Simulation summary

Formula, System, Functional, Remark, "ΔE_seg for the most stable segregation site, bulk Cu substitutional reference (negative = attractive) [eV]"
zinc at the Σ19 (331)[1-10] symmetric tilt grain boundary in face-centered cubic copper, one segregated atom for every 1.11 nm² of boundary, r2SCAN, this method missed its lab check, -0.08
Pb at the Cu(111)/TiN(111) coincidence interface with N-terminated TiN, "Γ = 1/0.66 atoms/nm², 4:3 interface supercell, twisted by 30°, TiN lattice strained -2.4% and -2.4%", PBEsol, "not checked against measurements; an idealized interface, with no sites tried inside the TiN", 0.05